Simulation summary

Calculations on a top Al atom (originally bonded to 3 F and 3 O) on fluorinated α-phase Al₂O₃(0001) with 10.2 F per square nanometre (after surface restructuring, in a cell of 1.37 nm²) with r2SCAN+rVV10 (remark: the starting site has a lower form; the surface has many rebuilt forms, and lower ones may exist) yield a Bader charge of the Al atom of 2.62 e and a length of the Al atom's shortest bond to the surface of 1.88 Å. With r2SCAN+rVV10, we obtain for the added Al atom (originally bonded to 5 F) carrying 2 HCOO (the surface has 2 F fewer) on α-AlF₃(011̄2) with one extra AlF₃ formula unit (A = 1.92 nm² per surface cell) a Bader charge of the Al atom of 2.63 e, a total Bader charge of the ligands of -1.70 e, an outward displacement of the Al atom of 0.57 Å, a length of the Al atom's shortest bond to the surface of 1.82 Å and a number of the Al atom's remaining bonds to the surface of 2.